First-principles data

According to r2SCAN, Mg2Co2Ga in Immm has an electric field gradient V_zz at Mg of 1.21 ×10²¹ V/m², a magnesium electric field gradient (EFG) asymmetry parameter of 0.82, a size of the Mg NMR quadrupolar coupling C_Q of 5.85 MHz, a highest pure quadrupole resonance frequency of magnesium of 1.59 MHz, an electric field gradient V_zz at Co of -3.04 ×10²¹ V/m² and a cobalt electric field gradient (EFG) asymmetry parameter of 0.53.